First-principles data

crystal  symmetry  case  theory  ΔH relative to the CuPt structure type [meV atom⁻¹]
ordered W₀.₅Mo₀.₅  Cmmm, No. 65  under an applied pressure of 6 GPa  MACE-MPA-0 (machine-learned potential)  -403.7